According to PET-OMat-S (machine-learned potential), PdNi4Ir4 in No. 139 has an elastic Debye temperature of 375.7 K.

At the r²SCAN level, Cu4MoSO10 in Cm shows a density of 4.446 g/cm³, a mean distance to the nearest neighbour of 1.727 Å, a lattice constant a of 9.373 Å, a lattice constant b of 6.424 Å, a lattice constant c of 7.903 Å and a β of the conventional cell of 121.7 °.

According to r²SCAN, a Ge dopant on an Al site (site 3 of 4) in Al4GaInSb6 in No. 1 (1 in 8) has a lattice constant a of 4.423 Å, a lattice constant b of 7.667 Å, a lattice constant c of 11.66 Å, a mean distance from the doped site to its 4 nearest neighbours of 2.729 Å and a change in volume per atom of 0.827 %.

At the GGA-PBEsol level, a S dopant on a P site in Ca5SbP2 in No. 69 (1 in 8) shows a substitution energy of -1.14 eV.